With MS-PBEl, we obtain for InPd₃(0001) surface (P6₃/mmc, No. 194) (6.8 Å film) a work function of 4.67 eV.
Calculations on AuPt₂(110) surface (I4/mmm, No. 139) (7.9 Å film) with HSE06 yield a work function of 5.58 eV.
Calculations on the (11-20) surface of Ir3Co4 (R3m) (5.2 Å film) with PBEsol yield a work function of 4.86 eV.
Calculations on the (10-10) surface of Hf2Ni4ZnIn (P-3m1) (7.2 Å film) with optPBE-vdW yield a work function of 4.18 eV.
Calculations on CuIr₂Nb(100) surface (I4/mmm, No. 139) (3.9 Å film) with PBEsol yield a work function of 5.05 eV.
Calculations on AuIrTi(100) surface (C2/m, No. 12) (4.4 Å film) with r2SCAN yield a work function of 4.66 eV.
Calculations on the (0001) surface of Sc6Sn2O (P-3m1) (10.2 Å film) with r2SCAN+D3(BJ)-ATM yield a work function of 3.83 eV.
With PBEsol, we obtain for a (001)-cut slab of VScSb (about 13 Å thick (on the ordered crystal's own axes), with Y for the outermost Sc) a work function of 3.50 eV.
With r2SCAN+D3(BJ)-ATM, we obtain for iridium diphosphide(010) surface (P2₁/c, No. 14) (8.7 Å film) a work function of 5.18 eV.
Calculations on Pd₂Co(100) surface (C2/m, No. 12) (14.5 Å film) with PBEsol yield a work function of 4.82 eV.
With HSE06, we obtain for the (001) surface of YZr4N4 (I4/m) (6.8 Å film) a work function of 2.20 eV.
Calculations on the (11-20) surface of TaNbCN (P3m1) (4.5 Å film) with r2SCAN yield a work function of 4.13 eV.
With r2SCAN, we obtain for Ti₅Sb₃(101) surface (I4/mcm, No. 140) (9.6 Å film) a work function of 4.07 eV.
With PBEsol, we obtain for the (11-20) surface of La2PtPd (R-3m) (4.2 Å film) a work function of 3.33 eV.
With TM, we obtain for the (110) surface of ZrTe2 (C2/m) (10.7 Å film) a work function of 4.39 eV.
With HSE06, we obtain for AuRh₂Hf₂(100) surface (P4/mbm, No. 127) (11.0 Å film) a work function of 3.71 eV.
Calculations on the (100) surface of Cu5Al2Si (I4/mmm) (5.6 Å film) with PBEsol yield a work function of 4.58 eV.
With PBEsol, we obtain for Mo₂WO₆(001) surface (P4₂/mnm, No. 136) (12.1 Å film) a work function of 3.60 eV.
With HISS, we obtain for γ-CuTi-type AgTi(101) surface (13.5 Å film) a work function of 4.19 eV.
Calculations on Ru₆Nb₅Ta(001) surface (Immm, No. 71) (12.6 Å film) with PBEsol yield a work function of 4.56 eV.
With optB86b-vdW, we obtain for an isolated sheet of ZrSeTe (P2₁/m, No. 11) (1 layer) a work function of 5.10 eV.
With r2SCAN, we obtain for Mn₂WSi(110) surface (Fm3̄m, No. 225) (8.1 Å film) (remark: doubtful) a work function of 4.74 eV.
Calculations on Cu₂NiMg₄(0001) surface (R3̄m, No. 166) (7.0 Å film) with HISS yield a work function of 3.29 eV.
With HSE06, we obtain for BSi₂P(110) surface (I4̄2d, No. 122) (12.3 Å film) (remark: doubtful: the run may have ended in a false, metastable or unconverged electronic or spin state) a work function of 4.96 eV.